Ti5Si3 [P63/mcm], dissolved Au, rich limits set by the pure elements or spontaneous vacancies, ignoring other compounds by PBEsol on r²SCAN geometries (remark: the same calculation in r2SCAN missed its lab check) => Ti-rich equilibrium activation enthalpy of diffusion via V_Ti, with its most stable site as the zero of energy 7.27 eV, activation energy for Ti-vacancy-mediated diffusion at equilibrium under Si-rich conditions, referenced to the most stable site 4.13 eV
dititanium nitride (Ti2N) [P4_2/mnm, no. 136], Au impurity, rich limits from the elemental reference phases or the onset of spontaneous vacancy formation, neglecting secondary compound phases by optB86b-vdW on r²SCAN geometries (remark: the same calculation in r2SCAN missed its lab check; this route is in doubt) => Ti-rich equilibrium activation enthalpy of diffusion via V_Ti, with its most stable site as the zero of energy 4.97 eV, activation energy for Ti-vacancy-mediated diffusion at equilibrium under N-rich conditions, referenced to the most stable site 2.57 eV
TiC [Fm-3m], dissolved Ru, rich limits set by the pure elements or spontaneous vacancies, ignoring other compounds by RPBE on r²SCAN geometries (remark: the same calculation in r2SCAN missed its lab check; this route is in doubt) => Ti-rich equilibrium activation enthalpy of diffusion via V_Ti, with its most stable site as the zero of energy 8.45 eV, activation energy for Ti-vacancy-mediated diffusion at equilibrium under C-rich conditions, referenced to the most stable site 7.94 eV
titanium nitride (TiN) [Fm-3m, no. 225], Si impurity, rich limits from the elemental reference phases or the onset of spontaneous vacancy formation, neglecting secondary compound phases by RPBE on r²SCAN geometries (remark: the same calculation in r2SCAN missed its lab check) => Ti-rich equilibrium activation enthalpy of diffusion via V_Ti, with its most stable site as the zero of energy 4.76 eV, activation energy for N-vacancy-mediated diffusion at equilibrium under Ti-rich conditions, referenced to the most stable site 3.63 eV, activation energy for Ti-vacancy-mediated diffusion at equilibrium under N-rich conditions, referenced to the most stable site 2.99 eV, N-rich equilibrium activation enthalpy of diffusion via V_N, with its most stable site as the zero of energy 8.93 eV
titanium diboride (TiB2) [P6/mmm, no. 191], Mo impurity, rich limits from the elemental reference phases or the onset of spontaneous vacancy formation, neglecting secondary compound phases by RPBE on r²SCAN geometries (remark: the same calculation in r2SCAN missed its lab check; may not be converged with the cell's size; this route is in doubt) => Ti-rich equilibrium activation enthalpy of diffusion via V_Ti, with its most stable site as the zero of energy 11.42 eV, activation energy for Ti-vacancy-mediated diffusion at equilibrium under B-rich conditions, referenced to the most stable site 8.32 eV
titanium disilicide (TiSi2) [Fddd, no. 70], Fe impurity, rich limits from the elemental reference phases or the onset of spontaneous vacancy formation, neglecting secondary compound phases by PBEsol on r²SCAN geometries (remark: the same calculation in r2SCAN missed its lab check; this route is in doubt) => Ti-rich equilibrium activation enthalpy of diffusion via V_Ti, with its most stable site as the zero of energy 8.48 eV, activation energy for Ti-vacancy-mediated diffusion at equilibrium under Si-rich conditions, referenced to the most stable site 5.81 eV